Q: What does rev-vdW-DF2//r2SCAN+rVV10 give for the reaction La(acac)* + F* + Sn(acac)2(g) → La(acac)2* + SnF(acac)(g) at a top La atom (originally bonded to 9 F) on LaF3 (0001) surface (surface unit cell of 1.33 nm²) (remark: not checked against measurements; a state may be metastable)?
A: The ligand-uptake reaction energy is -0.06 eV.

Q: What does HSE06-D3(BJ)//r2SCAN+rVV10 give for the reaction Al* + F* + SiI4(g) → AlI* + SiFI3(g) at a top Al atom (originally bonded to 3 F and 3 O) on fluorinated α-Al2O3(0001), with 10.2 F per nm² (in a rebuilt form of the surface, 1.37 nm² cell) (remark: not checked against measurements; the starting site has a lower form; the surface has many rebuilt forms, and lower ones may exist)?
A: The ligand-uptake reaction energy is -0.37 eV.

Q: What does HSE06-D3(BJ)//r2SCAN+rVV10 give for the reaction Hf* + Hhfac(g) → Hf(hfac)* + H* (on O) at a top Hf atom (originally bonded to 6 O) on clean m-HfO2(-111) (surface unit cell of 1.31 nm²) (remark: not checked against measurements)?
A: The ligand-uptake reaction energy is -3.00 eV.

Q: What does RPBE//r2SCAN+rVV10 give for the reaction Hf(NMe2)* + F* + HNMe2(g) → Hf(NMe2)2* + HF(g) at a top Hf atom (originally bonded to already come out onto the surface, 6.3 Å from its site, and has 6 F) on m-HfO2(-111) fluorinated to 18.3 F per nm² (1.31 nm² supercell with the surface rebuilt) (remark: not checked against measurements; the surface has many rebuilt forms, and lower ones may exist; the surface is metastable, as it has a lower form)?
A: The ligand-uptake reaction energy is 1.69 eV.

Q: What does RPBE//r2SCAN+rVV10 give for the reaction Zr(C2H5)3* + F* + C2H6(g) → Zr(C2H5)4* + HF(g) at a top Zr atom (originally bonded to 6 F) on β-ZrF4(100) (1.54 nm² cell) (remark: not checked against measurements)?
A: The ligand-uptake reaction energy is 3.70 eV.

Task: estimate the rev-vdW-DF2//r2SCAN+rVV10 result for the reaction Al* + F* + Hacnac(g) → Al(acnac)* + HF(g) (acnac = 4-iminopent-2-en-2-olate) at a top Al atom (originally bonded to 5 F) on α-AlF3(01-12) at its fivefold-coordinated site (surface unit cell of 1.92 nm²) (remark: not checked against measurements).
Answer: ligand-uptake reaction energy -0.86 eV

Q: What does RPBE//r2SCAN+rVV10 give for the reaction Zr* + F* + Ga(NMe2)3(g) → Zr(NMe2)* + GaF(NMe2)2(g) at a top Zr atom (originally bonded to 6 F) on β-ZrF4(100) slab (surface unit cell of 1.54 nm²) (remark: not checked against measurements)?
A: The ligand-uptake reaction energy is 0.21 eV.

Task: estimate the rev-vdW-DF2//r2SCAN+rVV10 result for the reaction In* + Htfac(g) → In(tfac)* + H* (on O) (tfac = trifluoroacetylacetonate) at a top In atom (originally bonded to 5 O) on clean bixbyite In2O3(111) (surface unit cell of 1.78 nm²) (remark: not checked against measurements; a state may be metastable).
Answer: ligand-uptake reaction energy -1.60 eV

Task: estimate the HSE06-D3(BJ)//r2SCAN+rVV10 result for the reaction Ga* + F* + SiH4(g) → GaH* + SiH3F(g) at a top Ga atom (originally bonded to 3 F and 2 O) on surface-fluorinated β-Ga2O3(010), 11.6 F nm⁻² (surface unit cell of 1.37 nm²) (remark: not checked against measurements; a state may be metastable; the surface is metastable, as it has a lower form).
Answer: ligand-uptake reaction energy -0.51 eV

Task: estimate the HSE06-D3(BJ)//r2SCAN+rVV10 result for the reaction Hf* + CO(g) → Hf(CO)* at a top Hf atom (originally bonded to 6 F) on amorphous HfF4 (surface unit cell of 1.39 nm²) (remark: not checked against measurements; one site of one small amorphous model).
Answer: ligand-uptake reaction energy -0.47 eV